[DD-RSH-CAM] SmAl3(BO3)4 [R32] (remark: 4f levels left out): calculated energy by which the lowest direct gap exceeds the band gap with the DD-RSH-CAM functional = 0.08 eV
[DD-RSH-CAM with spin-orbit coupling] scheelite-type CaSeO₄: calculated energy by which the lowest direct gap exceeds the band gap with the DD-RSH-CAM functional = 0.03 eV
[DD-RSH-CAM with spin-orbit coupling] tetragonal In₂MoO₆ [P4₂/mnm, No. 136]: calculated energy by which the lowest direct gap exceeds the band gap with the DD-RSH-CAM functional = 0.00 eV
[DD-RSH-CAM with spin-orbit coupling] K2PaF7 [C2/c]: calculated energy by which the lowest direct gap exceeds the band gap with the DD-RSH-CAM functional = 0.00 eV
[DD-RSH-CAM with spin-orbit coupling] ZrSnO4 [Cmmm]: calculated energy by which the lowest direct gap exceeds the band gap with the DD-RSH-CAM functional = 0.00 eV
[DD-RSH-CAM with spin-orbit coupling] wurtzite ZnTe [P6₃mc, No. 186]: calculated energy by which the lowest direct gap exceeds the band gap with the DD-RSH-CAM functional = 0.00 eV
[DD-RSH-CAM with spin-orbit coupling] rhombohedral YGaO₃ [R3̄, No. 148]: calculated energy by which the lowest direct gap exceeds the band gap with the DD-RSH-CAM functional = 0.28 eV
[DD-RSH-CAM with spin-orbit coupling] monoclinic AlNbO₄ [C2/m, No. 12]: calculated energy by which the lowest direct gap exceeds the band gap with the DD-RSH-CAM functional = 0.26 eV